formula & space group & case & method & remark & result \\
\hline
cubic aluminum antimonide (AlSb) & F$\bar{4}$3m, cubic & Rh$_{\mathrm{Al}}$ defect & r²SCAN+rVV10 & the spin is unsure & unpaired electron count at charge +2 0.0; unpaired electron count at charge +1 1; Rh local moment for q = +1 (PAW sphere) 0.42 μB \\
tetragonal Ta$_4$N$_5$ & I4/m, tetragonal & Y hopping between interstitial positions & optB86b-vdW on r²SCAN geometries & not checked against measurements; a lower path may be missing & migration barrier E$_m$ (∥ [001]) 5.16 eV; upper bound on the migration barrier for three-dimensional diffusion 5.31 eV; highest saddle-point energy along the Y diffusion path relative to bulk Y 4.87 eV \\
N$_2$ molecule at an interstitial site in amorphous InGaZnO with an In:Ga:Zn ratio of 1:4:1 & - & - & HSE06 (relaxed in HSE06) & a learned potential made the glass; not checked against measurements; a lower hop is often missed; one hop doesn't show how mobile it is; the sites that gave a value needn't be typical & standard deviation σ over sites neighbouring voids of the smallest energy barrier for N$_2$ to reach another site in one jump in the 0 charge state 0.79 eV \\
amorphous Ga-Zn oxide (Ga:Zn = 1:2) & - & O atom (bonded to 1 Ga and 3 Zn; 3.53 Å from the defect) at an O vacancy holding two H (charge +2; as one H on metal and a hydroxyl; the missing O was bonded to 1 Ga and 3 Zn; nearest metals Zn at 1.7 Å, Zn at 2.0 Å, Zn at 2.9 Å, Ga at 3.0 Å and Zn at 3.1 Å) & LAK on r²SCAN geometries & such values missed their lab check; a learned potential made the glass; includes a lasting rearrangement of the glass; the sign means little, as η is near 1 & electric quadrupole coupling constant C_Q of the O-17 nucleus -1.93 MHz \\
amorphous HfO$_2$ surface at a coverage of 6.7 OH per nm² & - & Si atom (bonded to F and 3 C) of intact adsorbed SiMe3F, coverage 0.84 per nm² & r²SCAN ΔSCF on r²SCAN+rVV10 geometries & not checked against measurements; one small patch, and a learned potential made the glass & core-level Si 2p3/2 binding-energy shift (relative to Si bonded to F and 3 C in gaseous SiMe3F) -0.45 eV; initial-state part of the Si 2p3/2 shift (relative to Si bonded to F and 3 C in gaseous SiMe3F) 0.63 eV; final-state (screening) part of the Si 2p3/2 shift (relative to Si bonded to F and 3 C in gaseous SiMe3F) -1.08 eV \\
a-InGaO (In:Ga = 2:1) & - & Ga atom (bonded to 4 O at 1.82 to 1.92 Å), defect-free, quenched sample 4 & DFT (r2SCAN) & such values missed their lab check; a learned potential made the glass & NQCC C_Q for Ga-71 -17.8 MHz; EFG asymmetry parameter η 0.66 \\
InGaZnO4 & P2/m & Ga on Zn's site next to a vacancy of Zn, with its cations ordered, net spin 1 μB at charge +2 and 0 μB at charge +1 & hybrid DFT (HSE06) & one charge is never the lowest (negative U); such values missed their lab check & ΔE$_{rel}$ at q = +2, initial geometry q = +1 1.32 eV; Huang-Rhys parameter for charge state +2, from the relaxed geometry of charge state +1 36; energy of the effective phonon mode at charge +2, 1D configuration coordinate for the +2/+1 transition 32 meV; ΔE$_{rel}$ at q = +1, initial geometry q = +2 1.56 eV; Huang-Rhys parameter for charge state +1, from the relaxed geometry of charge state +2 41; energy of the effective phonon mode at charge +1, 1D configuration coordinate for the +2/+1 transition 35 meV \\
a-InZnO (In:Zn = 1:5) & - & Zn atom (bonded to 4 O; 3.76 Å from the defect) at an O vacancy (charge 0; the missing O was bonded to 1 In and 3 Zn; nearest metals In at 2.1 Å, Zn at 2.2 Å, Zn at 2.5 Å, Zn at 2.7 Å and Zn at 3.1 Å) & DFT (r2SCAN) & not checked against measurements; a learned potential made the glass; it may ionize in a larger cell; with the core hole its sign may differ & initial-state Zn 1s core-level binding energy shift relative to the Zn average in the defect-free film 0.37 eV; initial-state Zn 1s core-level binding energy shift relative to the same atom in the defect-free structure 0.23 eV \\
the aqueous reaction HF + Zn(OH)(SH)(H2O)2 → H2S + ZnF(OH)(H2O)2 & - & undissociated molecules at 1 mol/L in pure water, no explicit solvent & ωB97M-V/SMD//B3LYP-D4 & checked against only a few measurements; the continuum hydrates HF too weakly & ΔG$_{rxn}$ at 25 °C -4.1 kJ/mol; electronic energy of reaction 7.5 kJ/mol \\
rhombohedral lanthanum aluminate & R$\bar{3}$c, rhombohedral & nearest-neighbor H$_{\mathrm{i}}$–Hf$_{\mathrm{Al}}$ pair, charge 0, C1 symmetry, local vibrational mode: the 2nd highest of 3 found about its light atoms & DFT (r2SCAN) & - & wave number within the harmonic approximation 1450 cm⁻¹; harmonic wavenumber with deuterium substituted for the hydrogen atom of the defect 1035 cm⁻¹ \\
interstitial Mo in amorphous La$_2$Si$_2$O$_7$ & - & charge +1, Fermi level at mid-gap, mean over cells' lowest sites & PBEsol on r²SCAN geometries & not checked against measurements; a learned potential made the glass & dissolution energy relative to bulk Mo 3.19 eV; solution energy referenced to the isolated Mo atom -3.93 eV \\
a-In–Ga–Zn–O with cation ratio In:Ga:Zn = 2:3:1 & - & H atom (neighbours Ga at 1.62 Å (which has 3 O), In at 2.17 Å (5 O); nearest O at 2.66 and 2.78 Å) at an O vacancy holding one H (charge 0; as H on metal; the missing O was bonded to 1 In, 2 Ga and 1 Zn; nearest metals Ga at 1.8 Å, Ga at 2.2 Å, In at 2.4 Å, Zn at 2.9 Å and Ga at 3.6 Å) & DFT (r2SCAN) & not checked against measurements; a learned potential made the glass; it may ionize in a larger cell; this form is never the stable one in HSE06 & A$_{iso}$(¹H) 6.4 MHz; principal value of A(¹H) with the smallest magnitude 5.2 MHz; principal hyperfine parameter A$_{ii}$ of ¹H (second largest in magnitude) 5.4 MHz; largest-magnitude eigenvalue of the ¹H hyperfine matrix 8.7 MHz \\
cubic niobium (Nb) & Im$\bar{3}$m, cubic & substitutional Hf (Nb site) at the 1/2⟨111⟩ dislocation of edge character, Burgers vector 1/2⟨111⟩, line along ⟨112⟩, glide plane (110), one defect per 8.0 Å of line & DFT (PBEsol) & the same calculation in r2SCAN missed its lab check in other metals & defect–dislocation binding energy, positive for attraction 0.46 eV \\
Al$_3$O$_3$N in the amorphous state & - & one N2 molecule & transition-state theory on rev-vdW-DF2 on r²SCAN+rVV10 geometries & not checked against measurements; a learned potential made the glass; for the intact gas, which may also react with the glass; uncertain by an order of magnitude or more; a real film may be far more permeable; in some cells the gas is partly an ion, which semilocal DFT favours, or one of the path's saddles is unconfirmed, so the barrier may be too low, or a lower path may be missing & log10 of the permeation coefficient in mol/(m·s·Pa) (low-pressure limit, 25 °C, median of 5 cells) -100.5; log10 of the permeation coefficient in mol/(m·s·Pa) (low-pressure limit, 200 °C, median of 5 cells) -69.2; log10 of the permeation coefficient in mol/(m·s·Pa) (low-pressure limit, 400 °C, median of 5 cells) -53.3 \\
gas-phase dissociative electron attachment e⁻ + Co(CO)2(NO)(NMe3) → Co(CO)(NO)(NMe3)⁻ + CO & - & - & B2GP-PLYP-D3(BJ)//ωB97X-D3(BJ) & not checked against measurements & reaction threshold energy from thermochemistry at 0 K 1.03 eV \\
bare β-Si$_3$N$_4$ (10$\bar{1}$0) surface & - & S atom (bonded to 2 H, and to Si of the surface) of intact adsorbed H2S, coverage 0.76 per nm² & r²SCAN+rVV10 & - & bond length d(S-H) 1.35 Å; adsorbate–surface S–Si bond length 2.37 Å; z − z(top heavy atom of the adsorbate-free surface) 2.6 Å \\
m-zirconia & - & nearest-neighbor H$_{\mathrm{i}}$–Ca$_{\mathrm{Zr}}$ pair, in its lowest form at each charge & DD-r²SCAN & the pair may not be bound; not checked against measurements & transition level ε(-/3-) measured from the VBM 4.88 eV; pressure coefficient of the energy separation from the VBM up to the (-1/-3) level 17 meV/GPa; pressure coefficient of the depth of the (-1/-3) charge transition level below the conduction band edge -15 meV/GPa \\
alpha-alumina & - & nearest-neighbor Zn$_{\mathrm{Al}}$–Hf$_{\mathrm{Al}}$ pair, in its lowest form at each charge & DD-r²SCAN & the supercell may bias an open shell's anisotropy; not checked against measurements & sensitivity of the defect formation energy to biaxial tensile strain in the (001) plane, charge state -1, electron chemical potential at the VBM -585 meV/%; lowest slope of formation energy vs. tensile strain among defect orientations, uniaxial stress along [100], charge -1, Fermi level at the valence band maximum -235 meV/%; maximum strain derivative of the defect formation energy over orientations, uniaxial tension along [100], charge state -1, Fermi level at the VBM -182 meV/% \\
clean (110) surface of molybdenum & - & band of the up-and-down vibration of H bonded to three Mo (mixed with the in-plane vibration of H bonded to three Mo; the lower in wavenumber of 2 such; one mode per cell) at the reacting site after the step SiH3* → SiH2* + H* (earlier: SiH4 dissociates at its bond to H), 1.1 nm² cell & r²SCAN+rVV10 & not checked against measurements; the product may have lower forms & IR intensity per cell with the field normal to the surface 0.0 km/mol \\
(001)-oriented polar orthorhombic ZrO$_2$ (space group Pca2_1) between short-circuited titanium-terminated TiN(111) electrodes & - & 8 cation planes thick, rock-salt TiN strained to fit the film, abrupt single-domain model, polarization counted from cubic fluorite, with 1/2 N added for each outermost cation at its top interface, polarized away from the top interface & LDA on r²SCAN+rVV10 geometries & not checked against measurements; a band edge is near the Fermi level in r2SCAN+rVV10, so carriers may spill into the film & internal electric field along the film normal (positive along the polarization) -3.1 MV/cm \\
amorphous Ga-Zn oxide (Ga:Zn = 5:1) & - & O atom (neighbours Ga at 1.81 Å (which has 4 O), Ga at 1.90 Å (4 O), Zn at 1.93 Å (3 O); 2.77 Å from the defect) at an O vacancy holding one H (charge +1; as H on metal; the missing O was bonded to 2 Ga and 1 Zn; nearest metals Ga at 1.6 Å, Zn at 2.3 Å, Ga at 2.8 Å, Ga at 2.8 Å and Ga at 3.2 Å) & HSE06 on r²SCAN geometries & such values missed their lab check; a learned potential made the glass & electric quadrupole coupling constant C_Q of the O-17 nucleus 5.43 MHz; EFG asymmetry parameter η 0.88 \\
interstitial Y in amorphous Si$_2$N$_2$O & - & mean over cells' lowest sites & PBEsol on r²SCAN geometries & not checked against measurements; a learned potential made the glass; the guest binds to a flaw of the glass in some cells; this method may prefer other sites; a charge between them is left out, as it didn't stay on the guest & transition level ε(3+/+) measured from the VBM 0.33 eV \\
Ga–As oxidation by Br$_2$(aq) in GaAs modeled as the GaCl$_2$(H$_2$O)-AsH$_2$ cluster & - & 3 further explicit waters, etchant at 1 mol/L, multistep oxidation & ωB97M-V/SMD//B3LYP-D4 & this method missed its lab check; includes the metal's uptake of water; the metal may hold too few waters & electronic energy of the intermediate relative to the separated reactants (with the bond whole and no new group other than water on the metal after the oxidant has split) -236.2 kJ/mol; ΔE(TS2, Ga–As cleavage) relative to separated reactants -235.3 kJ/mol \\
a-In–Ga–Zn–O with cation ratio In:Ga:Zn = 1:3:6 & - & O atom (neighbours Ga at 1.87 Å (which has 5 O), Zn at 1.87 Å (4 O), Zn at 2.00 Å (5 O); 3.89 Å from the defect) at an O vacancy holding one H (charge -1; as H on metal; the missing O was bonded to 1 In, 1 Ga and 2 Zn; nearest metals Zn at 1.5 Å, Ga at 1.7 Å, Zn at 2.0 Å, In at 2.6 Å and Ga at 3.5 Å) & LAK on r²SCAN geometries & such values missed their lab check; a learned potential made the glass; metals trap two of the electrons, and in HSE06 such forms are almost never as stable as charge +1 & electric quadrupole coupling constant C_Q of the O-17 nucleus 5.51 MHz; EFG asymmetry parameter η 0.44 \\
PtAl2 & Fm-3m & Co migration by the vacancy mechanism, on Al's site, paired with a vacancy of Al, rich limits set by the pure elements or spontaneous vacancies, ignoring other compounds & PBEsol on r²SCAN geometries & the same calculation in r2SCAN missed its lab check; diffusion in real samples may be far faster & Pt-rich activation energy for diffusion via equilibrium vacancies 2.25 eV; Al-rich activation energy for diffusion via equilibrium vacancies 3.55 eV \\
amorphous In-Ga-Zn oxide (In:Ga:Zn = 1:1:2) & - & O atom (bonded to 2 Ga and 1 Zn; 3.29 Å from the defect) at an O vacancy (charge +2; the missing O was bonded to 1 In, 1 Ga and 1 Zn; nearest metals In at 2.2 Å, Ga at 2.3 Å, Zn at 2.4 Å, Zn at 3.2 Å and Zn at 3.3 Å) & HSE06 on r²SCAN geometries & such values missed their lab check; a learned potential made the glass & electric quadrupole coupling constant C_Q of the O-17 nucleus 3.21 MHz \\
hydroxylated anatase TiO2(001), with 4.7 terminal OH per nm² & - & surface O atom (bonded to H and Ti, and to Mg of the adsorbate; donating an H bond to O; 0.3 Å below the adsorbate-free surface's top heavy atom; one of 2 alike) beside the adsorbed product of the step O-H* + MgCp2 → O-Mg(C5H5)* + CpH, coverage 0.78 per nm² & PBEsol ΔSCF on r²SCAN+rVV10 geometries & its lab check passed, but had no case like this; the real surface's full reconstruction is left out; the product may have lower forms & O 1s core-level binding energy (CLBE, from the surface's pre-adsorption vacuum level, aligned to one measured peak) 536.47 eV; O 1s core-level shift with respect to the substrate line 0.79 eV \\
a-In–Ga–Zn–O with cation ratio In:Ga:Zn = 3:2:1 & - & O atom (bonded to 3 In and 1 Ga; 2.90 Å from the defect) at interstitial H (charge +1; as a hydroxyl; nearest metals Ga at 2.5 Å, In at 2.6 Å, Ga at 2.6 Å, In at 2.7 Å and In at 2.8 Å) & HSE06 on r²SCAN geometries & such values missed their lab check; a learned potential made the glass & electric quadrupole coupling constant C_Q of the O-17 nucleus -1.30 MHz \\
c-boron nitride & - & nearest-neighbor S$_{\mathrm{N}}$–C$_{\mathrm{B}}$ pair, charge +1, spin 1/2, about C3v symmetry, nucleus: N with 4 B at 1.53 to 1.58 Å, 4.39 Å from the atom with the most spin, mean of 3 alike & DD-PBE0 on HSE06 geometries & the sign means little, as η is near 1 & ¹⁴N quadrupole coupling constant e²qQ/h 0.42 MHz \\
surface step Si$_2$H$_6$* + Cl* → SiH$_3$SiH$_2$* + HCl* on the Si-terminated TaSi$_2$(10$\bar{1}$2) surface carrying 9.2 preadsorbed Cl per nm² & - & 1.53 nm² cell & harmonic transition-state theory on optB88-vdW//rev-vdW-DF2 & the same calculation in rev-vdW-DF2 missed its lab check on clean surfaces' barriers; the surface itself rearranges; the layer rearranges into a higher form than its reference, and a lower one may exist; the layer has a lower arrangement that the search missed; the barrier may be too high, as the path starts above the reactants' lowest state; may include a further rebuilding of the surface; the layer is metastable & log10 of the reverse rate constant in s⁻¹ at 300 °C, per site at unit coverages -7.1 \\
gas-phase ligand exchange AlH(CH3)2 + Si(CH3)3(N(CH3)2) → Al(N(CH3)2)(CH3)2 + SiH(CH3)3 & - & - & r²SCAN-D4//ωB97X-D3(BJ) & not checked against measurements & enthalpy of activation at 298 K (singlet pathway, from separated reactants) -20.9 kJ/mol \\
amorphous In-Ga oxide (In:Ga = 3:1) & - & In atom (bonded to 6 O at 2.09 to 2.38 Å) (the higher in coupling of 2 such), defect-free, quenched sample 8 & DFT (r2SCAN) & such values missed their lab check, which had only other elements; a learned potential made the glass & QCC C_Q for In-115 -154 MHz; EFG asymmetry parameter η 0.65 \\